Formula  System  Theory  Remark  BE(Hf 4f7/2) relative to E_vac of the surface prior to adsorption (single-line experimental calibration) [eV]
hydroxylated monoclinic HfO2(-111), with 2.3 terminal OH and 2.3 bridging OH per nm²  surface Hf atom (bonded to 6 O, and to S of the adsorbate; 1.6 Å below the adsorbate-free surface's top heavy atom) beside intact adsorbed thiophene, coverage 0.76 per nm²  HSE06 ΔSCF on r2SCAN+rVV10 geometries  its lab check passed, but had no case like this; its calibration, in a metal, may not carry over; less sure for a transition metal in a compound  21.54